First-principles data

Ge (Fd-3m) with B on 1.85% of the Ge sites (8.1×10²⁰ cm⁻³), periodic array of neutral dopants, at the undoped r2SCAN lattice, no spin-orbit coupling, conduction band edge taken at L by TASK on r2SCAN geometries (remark: not checked against measurements) → valence-band shift ΔE_v relative to the undoped crystal, aligned at the host cores 0.065 eV, unfolded weight at the valence band edge E_v 99 %, B share of the VB edge 1.3 %, CBM shift upon doping, with host-core alignment 0.020 eV, unfolded spectral weight of the conduction band minimum 98 %, atom-projected weight of B at the conduction band edge E_C 1.8 %
cubic Ru [Fm-3m, No. 225], coherent twin boundary with (111) as the twin plane, ε_∥ = −2% (biaxial, in-plane, tension positive) by LDA on r2SCAN geometries (remark: not checked against measurements) → fault energy per unit area -167 mJ/m²
CoCl(OH) + Cl⁻ channel of DEA to gaseous CoCl2(OH) by PBE0-D3(BJ)//ωB97X-D3(BJ) (remark: not checked against measurements) → thermodynamic threshold energy at 0 K -1.38 eV
isolated system of one neutral cobalt atom and one neutral thallium atom, lowest electronic state found, relative to the separated-atom limit by scalar-relativistic r2SCAN (remark: not checked against measurements) → interatomic potential at 0.8 Å 468.0 eV, interatomic potential at 0.9 Å 287.9 eV
α-cristobalite SiO2(101) with 4.9 single silanols per nm², reaction O-Hf(NEtMe)3* + O3 → O-Hf(NEtMe)2(NMeCHMe-OOOH)* (oxidant's insertion; following O-H* + Hf(NEtMe)4 → O-Hf(NEtMe)3* + HNEtMe; the grafted Hf is bonded to one O and one OH of the surface), 1.63 nm² cell by r2SCAN+rVV10 (remark: not checked against measurements; a higher saddle may lie on the way; a spin crossing wasn't calculated; one determinant describes ozone poorly) → saddle-point energy relative to the separated reactants -1.18 eV, reverse activation barrier with an intermediate as starting state 1.40 eV
amorphous InGaZnO4 (a-InGaZnO4), Ga atom (bonded to 4 O at 1.83 to 1.89 Å), defect-free quenched configuration #6 by r2SCAN (remark: such values missed their lab check; a learned potential made the glass) → ⁷¹Ga C_Q 15.8 MHz, quadrupole asymmetry parameter η 0.19
the aqueous reaction HF + SiF(OH)2(CH2SiH3) → SiH3(CH3) + SiF2(OH)2, undissociated molecules at 1 mol/L in pure water, no explicit solvent by PBE0-D3(BJ)/SMD//B3LYP-D4 (remark: checked against only a few measurements; the continuum hydrates HF too weakly) → reaction Gibbs energy Δ_rG at 25 °C -113.0 kJ mol⁻¹
clean Mo(110), reaction MoCl5 → MoCl4* + Cl* at a full inhibitor layer of butyl(dimethylamino)dimethylsilane (bound by SiMe2(nBu)(NMe2) → SiC8H20N* + ½ H2; 2.0 per nm²), supercell area 1.54 nm², p_gas = 10 Pa by transition-state theory on r2SCAN+rVV10 (remark: not checked against measurements; an upper limit; the inhibitors move aside, over an unknown barrier; with estimated vibrations) → log10 of the reactive uptake coefficient at 400 °C 0.0
reaction CH* → C* + H* on Al/Sc-terminated Al3Sc(111) precovered with 14.6 N per nm², in-plane cell area 1.16 nm² by optB88-vdW//rev-vdW-DF2 (remark: not checked against measurements; the surface itself rearranges; the layer rearranges into a lower form than its reference; the layer rearranges into a higher form than its reference, and a lower one may exist; the layer has a lower arrangement that the search missed; may include a further rebuilding of the surface) → energy change of the surface reaction, each species adsorbed on its own -0.98 eV
rhombohedral BaTiO3 [R3m, No. 160], Cu at an interstitial site by DD-RSH-CAM (remark: a lower state may be missing; less sure for a partly filled d or f shell; this method missed its lab check) → ε(3+/2+) − E_v 1.01 eV, E_c − ε(3+/2+) 4.29 eV, ε(2+/+) − E_v 3.83 eV, E_c − ε(2+/+) 1.47 eV
the gas-phase reaction GaBr3(NCMe) → GaBr3 + MeCN, NCMe: acetonitrile by PBE0-D3(BJ) → interatomic distance from gallium to the nitrogen atom of the leaving ligand in the reactant 2.071 angstrom, total WMBO to the leaving ligand 0.42, relaxed force constant of the bond that breaks 86 N/m, sum of Bader atomic charges over the leaving ligand in the reactant 0.10 e, vertical electronic dissociation energy (unrelaxed fragments) 105 kJ mol⁻¹
non-crystalline Ta2O5 with 4.7 surface OH groups per square nanometer, pyridine adsorbed, supercell area 1.27 nm², p_gas = 10 Pa by transition-state theory on rev-vdW-DF2//r2SCAN+rVV10 (remark: not checked against measurements; one patch of a glass that a learned potential made; the slab has a lower form) → log10 θ_mol,eq (fractional, non-reactive) at 250 °C -1.3
monoclinic HfO2, Rh at an interstitial site, net spin moment: 1 μB for charge +4, 0 μB for charge +3 by HISS (remark: an unsure charge correction; the host itself traps this carrier about as well; this method missed its lab check) → ε(4+/3+) − E_v 0.48 eV, E_c − ε(4+/3+) 6.10 eV
amorphous oxide of In and Ga in the atomic ratio 3:1, O atom (bonded to 2 In and 1 Ga; to 3 In and 1 Ga without the defect; 3.43 Å from the defect) at interstitial H (charge -1; as H on metal; nearest metals In at 1.8 Å, In at 2.0 Å, Ga at 2.4 Å, In at 2.9 Å and In at 3.5 Å) by r2SCAN (remark: not checked against measurements; a learned potential made the glass; usually not the lowest form at this charge; includes a lasting rearrangement of the glass; without the cell's charged background, about 0.2 eV higher per unit of positive charge; with the core hole its sign may differ) → initial-state O 1s binding energy relative to the average for oxygen in the defect-free film -0.01 eV, O 1s BE shift (initial state only, same atom, defective minus pristine) -0.53 eV
cubic TaN [Fm-3m, No. 225], random substitution of nitrogen by chlorine, concentration 6% on the nitrogen sublattice, 2.9 per 100 sites overall, frozen ions, orientationally averaged by r2SCAN + Kubo-Greenwood on PBEsol geometries (remark: not checked against measurements; may be somewhat high, as the method gives the perfect crystal a resistivity too; the perfect host distorts too; part may come from the host's own distortion) → residual electrical resistivity 76.1 uOhm cm, specific residual resistivity of the defects ρ_0/c 26 μΩ cm per % of sites
Ba-substituted perovskite SrTiO3 (3 Ba on Sr sites per 4 formula units), lowest arrangement found, (001) film at -2% biaxial strain, space group P4mm, pseudocubic axes a ≤ b by LDA (remark: the same calculation in r2SCAN+rVV10 missed its lab check; for one orientation of the dopants; the cell is polar, so this may be a frozen ferroelectric's response; r2SCAN+rVV10 missed a lab check of how strain shifts anatase's soft mode; omits the quantum motion that keeps real SrTiO3 non-polar) → frequency of the soft mode polarized along a 132 1/cm, soft-mode wavenumber along b 132 1/cm, ω_soft (E ∥ c) 174 1/cm, soft-mode dielectric strength normalised to the sum over all polar phonons (E ∥ a) 0.11, relative weight of the soft mode in the phonon part of the permittivity (E ∥ b) 0.11, ratio of the soft-mode dielectric strength to the ionic permittivity along c 0.31
fluorinated monoclinic ZrO2(001) with a bridging F density of 7.5 nm⁻², after HF adsorption at 7.5 nm⁻², surface area of 1.07 nm² per cell by r2SCAN+rVV10 (remark: a rebuilt layer, which a real surface needn't reach; from a provisional projection) → bond-averaged H-O ICOHP for added H atoms with O coordination number 1 -9.27 eV, mean ICOBI per H–O bond, added H with 1 O neighbors 0.75
gaseous 4-methylamino-3-penten-2-one (Hacnac), C atom (bonded to H and 2 C), isolated, in vacuum by r2SCAN on r2SCAN+rVV10 geometries → Q_Bader of C (ground state) 0.00 e, q_Bader(C) with the core hole (hole charge included) -1.25 e
bare NiAl(110), surface Al atom (bonded to 6 Ni and 4 Al, and to I of the adsorbate; 0.1 Å above the adsorbate-free surface's top heavy atom; one of 2 alike) beside intact adsorbed TiI4, coverage 1.08 per nm² by RPBE ΔSCF on r2SCAN+rVV10 geometries (remark: its lab check passed, but had no case like this; its calibration, in a metal, may not carry over; at best metastable, as a reacted form is lower) → Al 2p3/2 binding energy (referenced to the Fermi level, calibrated to one measured line) 72.75 eV
gas-phase dissociative ionization e⁻ + Sn(OMe)3 → Sn(OMe)2 + OCH3⁺ (rearranged) + 2 e⁻ by r2SCAN-D4//ωB97X-D3(BJ) (remark: not checked against measurements) → thermodynamic threshold energy at 0 K 8.67 eV
beta-Si3N4, defect pair of H at an interstitial site and C substituting for N, energetically preferred configuration in each charge state by HSE06 (remark: the pair may not be bound; not checked against measurements) → ε(0/2−) − E_v 4.60 eV, pressure coefficient of the energy separation from the VBM up to the (0/-2) level 11 meV/GPa, pressure dependence of the (0/-2) level depth below E_C, d(E_C − E_T)/dP 2 meV/GPa
a free-standing (101) film of 6 cation layers cut from tetragonal (P42/nmc) HfO2, indexed on a 3.6 × 3.6 × 5.2 Å cell, bare, doped with 2 Sc for Hf and 1 O vacancy per 45 Å² cell, dopants in the second cation layer by r2SCAN+rVV10 (remark: not checked against measurements; the doped film is only metastable) → solution energy (taking up bixbyite Sc2O3 and giving off monoclinic HfO2) -0.131 eV per Sc, ΔE_vac(doped) − ΔE_vac(undoped) with ΔE_vac taken as dopant-side face minus far face -0.92 eV
isolated system of one neutral nitrogen atom and one neutral niobium atom, lowest electronic state found, unrestricted calculation by scalar-relativistic MP2 (remark: less sure, as one determinant describes the pair poorly; unlike r2SCAN's) → net number of unpaired electrons at 0.8 Å 2
clean Ge(100)-p(2×2) with buckled dimers, N atom (in F2N; bonded to 2 F, and to Ge of the surface) of reacted NF3 (split into F2N (on Ge) and F (on Ge)), surface coverage 0.78 nm⁻² by r2SCAN on r2SCAN+rVV10 geometries (remark: other products may be lower; less sure, as electrons probably drifted into a level that the hole pulls down) → q_Bader(N) with the core hole (hole charge included) 0.05 e, Bader electrons gained by the adsorbate upon core-hole creation (overestimates the charge transfer) 0.56
wurtzite GaN [P63mc], Hf on Ga's site, charge +1 by r2SCAN → on-site spring constant k_min of hafnium in the most compliant direction 27.2 eV/Å², intermediate principal on-site spring constant k_mid of hafnium 31.7 eV/Å², largest eigenvalue of the on-site force-constant matrix of Hf 31.7 eV/Å²
gaseous indium triiodide (InI3), In atom (bonded to 3 I), isolated, in vacuum by r2SCAN ΔSCF on r2SCAN+rVV10 geometries (remark: its lab check passed, but lacked some of these elements; its calibration, in a metal, may not carry over) → In 3d5/2 binding energy (referenced to the vacuum level, calibrated to one measured line) 452.42 eV
BN [F-43m], vacancy of B next to a vacancy of N, charge +2, spin 1, about C3v symmetry, nucleus: B with 4 N at 1.56 to 1.57 Å, 2.9 Å from the atom with the most spin, mean of 3 alike by PBEsol on HSE06 geometries → a_iso(¹¹B) -0.93 MHz, ¹¹B anisotropic hyperfine constant b (A∥ = a + 2b) 0.34 MHz, e²qQ/h for ¹¹B 0.08 MHz, spin density integrated over the atom's Voronoi cell -0.001 electrons
clean Co(0001), reaction MoO2Cl2 → MoOCl2* + O* at a full inhibitor layer of acetylacetone (enol) (bound by Hacac → C5H7O2* + ½ H2; 2.7 per nm²), A = 1.47 nm² per cell by rev-vdW-DF2//r2SCAN+rVV10 (remark: not checked against measurements; the inhibitors move aside, over an unknown barrier; the top may be a constrained point on the way into the layer) → E_TS − E(separated reactants) 0.46 eV, E_TS(inhibited) − E_TS(uninhibited), each at its best site 1.92 eV
reaction Mo((CH3)3CNH)(NH2)* → Mo((CH3)3CNH)(NH)* + H* on Mo/N-terminated β-Mo2N(001) by RPBE//rev-vdW-DF2 (remark: the program warned about an electronic state) → E_a from the adsorbed reactant 1.30 eV
Mo(OH)_ads → MoO_ads + H_ads on silicon-terminated Mo3Si(110) by rev-vdW-DF2 (remark: this method missed its lab check; the barrier may be too low, as DFT didn't follow the whole path) → E_a from the adsorbed reactant 1.39 eV
gaseous TiI3, name: titanium triiodide by binary-encounter-Bethe (BEB) theory on Hartree-Fock orbitals with an ωB97M-V threshold (remark: not checked against measurements; its ionization threshold is unsure; Hartree-Fock's electronic state may differ from DFT's) → electron-impact TICS at 10 eV 0.182 Å², electron-impact TICS at 12 eV 1.50 Å², electron-impact TICS at 15 eV 5.33 Å², electron-impact TICS at 20 eV 10.2 Å², electron-impact TICS at 30 eV 15.4 Å², electron-impact TICS at 50 eV 18.2 Å²
trigonal Ta2N [P-31m, No. 162], oxygen trapped by the tantalum vacancy, O coordination: 5 Ta + 2 N by PBEsol on rescaled r2SCAN geometries (remark: not checked against measurements) → ZPE-uncorrected E_bind(O_i–vacancy) with attraction taken as positive 1.49 eV, trapping energy of interstitial oxygen at the vacancy (positive if trapping is favourable, including r2SCAN zero-point energy) 1.49 eV